r²SCAN predicts that Cu₂GeSe₄ (I4̄2m, #121) has a shear modulus of 11.5 GPa, a Young's modulus of 31.6 GPa, a Poisson ratio of 0.37, a density of 5.42 g/cm³, a hydrostatic bulk modulus of 37.9 GPa and a universal anisotropy index of 2.1.
r²SCAN+U gives Dy₅Mo₂O₁₂ (C2, #5) a shear modulus of 69.2 GPa, a Young's modulus of 182 GPa, a Poisson ratio of 0.32, a density of 7.94 g/cm³, a hydrostatic bulk modulus of 167 GPa and a universal anisotropy index of 0.44.
r²SCAN+rVV10 predicts that C₁₁H₁₂N₂O (P2₁, #4) has a shear modulus of 5.1 GPa, a Young's modulus of 13.6 GPa, a Poisson ratio of 0.32, a density of 1.38 g/cm³, a hydrostatic bulk modulus of 12.4 GPa and a universal anisotropy index of 0.84.
r²SCAN gives FOPu (P4/nmm, #129) a shear modulus of 50.6 GPa, a Young's modulus of 133 GPa, a Poisson ratio of 0.32, a density of 10.2 g/cm³, a hydrostatic bulk modulus of 122 GPa and a universal anisotropy index of 0.57. When FOPu (fcc, Fm-3m) is measured, the density is 9.76 g/cm³.
r²SCAN gives RuZn₆ (Fm3̄m, #225) a shear modulus of 54.9 GPa, a Young's modulus of 143 GPa, a Poisson ratio of 0.30, a density of 7.86 g/cm³, a hydrostatic bulk modulus of 121 GPa and a universal anisotropy index of 1.3.
r²SCAN+U predicts that F₂Mn₃O₄Si (Pnma, #62) has a shear modulus of 42.4 GPa, a Young's modulus of 114 GPa, a Poisson ratio of 0.34, a density of 4.05 g/cm³, a hydrostatic bulk modulus of 117 GPa and a universal anisotropy index of 0.16.
r²SCAN gives Al₄La₃Sn₂ (C2/m, #12) a shear modulus of 48.4 GPa, a Young's modulus of 117 GPa, a Poisson ratio of 0.20, a density of 5.31 g/cm³, a hydrostatic bulk modulus of 62.8 GPa and a universal anisotropy index of 0.33.
r²SCAN+rVV10 gives Ba₂S₆Y₃ (C2/m, #12) a shear modulus of 34.1 GPa, a Young's modulus of 85.4 GPa, a Poisson ratio of 0.25, a density of 4.04 g/cm³, a hydrostatic bulk modulus of 57.9 GPa and a universal anisotropy index of 0.81.
r²SCAN predicts that LaPd2Al3 (P6/mmm) has a shear modulus of 56.8 GPa, a Young's modulus of 146 GPa, a Poisson ratio of 0.28, a density of 6.44 g/cm³, a hydrostatic bulk modulus of 113 GPa and a universal anisotropy index of 0.03.
r²SCAN+rVV10 gives C4H14Na2O9S4 (Pc) a shear modulus of 10.0 GPa, a Young's modulus of 25.8 GPa, a Poisson ratio of 0.30, a density of 1.89 g/cm³, a hydrostatic bulk modulus of 20.8 GPa and a universal anisotropy index of 0.69.
r²SCAN gives Co₅Nb (F4̄3m, #216) a shear modulus of 66.1 GPa, a Young's modulus of 179 GPa, a Poisson ratio of 0.35, a density of 8.94 g/cm³, a hydrostatic bulk modulus of 205 GPa and a universal anisotropy index of 0.00.
r²SCAN gives cubic Cu₅Gd a shear modulus of 35.5 GPa, a Young's modulus of 97.0 GPa, a Poisson ratio of 0.37, a density of 9.19 g/cm³, a hydrostatic bulk modulus of 120 GPa and a universal anisotropy index of 0.02.